[PBEsol] Al3 As7 B2 In2 (R3m), ε_biax = -1% in the (0001) plane: computed band gap = 0.00 eV
[PET-OMat-S (machine-learned potential)] Cd8 Cu3 Ir1 (Pm-3m) (remark: without LO-TO splitting): top optical phonon = 162 cm-1
[MS-B86bl] Fe6PtNi (P4/mmm), P4/mmm order with 67% unlike pairs: net moment = 2.24 μB/atom
[r²SCAN] Ag2 Ga1 S4 Sc1 (I-42m): mean electron mass = 1.06 m_e